Simulation summary

crystal & space group & case & functional & mean distance from the S site to its 6 nearest neighbours [Å] \\
\hline
Th$_3$S$_3$H$_3$IBr$_2$ & Cm, monoclinic & - & r2SCAN+D3(BJ) & 2.835 \\
CaGeS2 & Pm & - & PBEsol & 2.788 \\
Pb$_2$CdSnS$_4$ & R3m, rhombohedral & on the lattice of Pb2CdSnSe4 & PBEsol & 2.986 \\
Ba2CaPbS4 & P2/m & - & r2SCAN & 3.071 \\